Q: What does HSE06 give for an Ag atom occupying a Zn lattice site (Ag_Zn) in sphalerite ZnTe?
A: The shortest Ag–Te bond length, q = 0 is 2.68 Å, the Ag dopant offset from the lattice site at q = 0 is 0.02 Å, the shortest Ag–Te bond length, q = -1 is 2.68 Å and the Ag dopant offset from the lattice site at q = -1 is 0.03 Å.